Computed values

hexagonal YMo2B6 (space group P6/mmm) (in the YNb2B6 lattice) was studied in r2SCAN+rVV10, where its density of electronic states g(E) within roughly 0.2 eV on either side of the Fermi level equals 0.499 states/eV per atom.
Within GGA-PBEsol, PtPd2 (space group P-3m1) (+1% biaxial strain in the (0001) plane) is found to have a density of electronic states g(E) within roughly 0.2 eV on either side of the Fermi level of 1.942 states/eV per atom, an average electron speed at the Fermi level of 3.052 10⁵ m/s, an energy relative to the unstrained structure of 3.110 meV atom⁻¹ and an average in-plane stress (σxx + σyy)/2 (tensile > 0) of 3.382 GPa.
Within rSCAN, rhombohedral CrZrCN (space group R3m) (remark: not the ground state) is found to have a density of electronic states g(E) within roughly 0.2 eV on either side of the Fermi level of 0.266 states/eV per atom, an average electron speed at the Fermi level of 3.905 10⁵ m/s, a near-EF spin polarization of 57.21 % and a largest atomic spin magnetic moment of 2.752 μ_B.
rhombohedral Hf5Si (space group R32) (in the Ti5Si lattice) was studied in GGA-PBEsol, where its density of electronic states g(E) within roughly 0.2 eV on either side of the Fermi level equals 0.700 states/eV per atom.
tetragonal BaNi2P2 (space group I4/mmm) (under biaxial strain of +3.6% in the (001) plane) was studied in vdW-DF, where its density of electronic states g(E) within roughly 0.2 eV on either side of the Fermi level equals 0.741 states/eV per atom, its energy relative to the unstrained structure equals 17.27 meV atom⁻¹ and its average in-plane stress (σxx + σyy)/2 (tensile > 0) equals 4.165 GPa.
Within optB88-vdW, tetragonal YFe2Ga2C (space group P4/mmm) (ε_biax = +3% in the (001) plane, all other strains zero) is found to have a density of electronic states g(E) within roughly 0.2 eV on either side of the Fermi level of 0.831 states/eV per atom, an energy relative to the unstrained structure of 30.24 meV atom⁻¹ and an average in-plane stress (σxx + σyy)/2 (tensile > 0) of 10.90 GPa.
Within N12, hexagonal LaPdSi (space group P63/mmc) is found to have a density of electronic states g(E) within roughly 0.2 eV on either side of the Fermi level of 0.979 states/eV per atom, an isotropic shear modulus μ (Hill approximation) of 36.22 GPa, an aggregate Young's modulus Y (VRH) of 97.21 GPa, a C11 of 170.0 GPa, a C12 of 101.6 GPa and a C13 of 73.35 GPa.
Within r²SCAN, CuPd2Sn (space group Fm-3m) is found to have a density of electronic states g(E) within roughly 0.2 eV on either side of the Fermi level of 0.367 states/eV per atom and an average electron speed at the Fermi level of 9.619 10⁵ m/s.
Within HLE17, tetragonal Fe2PtPd (space group P4/mmm) (under biaxial strain of +0.8% in the (001) plane) is found to have a density of electronic states g(E) within roughly 0.2 eV on either side of the Fermi level of 0.805 states/eV per atom, an average electron speed at the Fermi level of 3.810 10⁵ m/s, a near-EF spin polarization of -74.39 % and a largest atomic spin magnetic moment of 3.159 μ_B.
rhombohedral YScSe2 (space group R3m) was studied in optB86b-vdW, where its density of electronic states g(E) within roughly 0.2 eV on either side of the Fermi level equals 0.356 states/eV per atom and its average electron speed at the Fermi level equals 2.878 10⁵ m/s.
Within LAK, tetragonal Ca3AgMg2 (space group P4/mmm) (in the Ca3AgIn2 lattice) is found to have a density of electronic states g(E) within roughly 0.2 eV on either side of the Fermi level of 0.733 states/eV per atom.
Within HSE, orthorhombic Sc2Mg (space group Cmcm) is found to have a density of electronic states g(E) within roughly 0.2 eV on either side of the Fermi level of 0.994 states/eV per atom.